First-principles data

Formula & Symmetry & Method & Theoretical lowest direct bandgap [eV] & Reciprocal of the direction-averaged inverse hole effective mass [m_e] \\
\hline
C$_{2}$N$_{4}$O$_{4}$Se$_{3}$ & C2/c & HSE06+D3(BJ) & 1.865 & 3.363 \\